First-principles data

| Crystal | Case | Functional | Remark | Oxygen-17 quadrupolar coupling C_Q [MHz] | EFG asymmetry parameter η |
|---|---|---|---|---|---|
| low-density a-InGaZnO4 model with ρ = 5.24 g·cm⁻³ | O atom (bonded to 1 In, 1 Ga and 1 Zn; 2.82 Å from the defect) at an O vacancy (charge +2; the missing O was bonded to 1 In, 1 Ga and 1 Zn; nearest metals In at 2.5 Å, Zn at 2.7 Å, Ga at 2.8 Å, Zn at 3.0 Å and In at 3.1 Å) | r2SCAN | such values missed their lab check; a learned potential made the glass | 5.39 | 0.39 |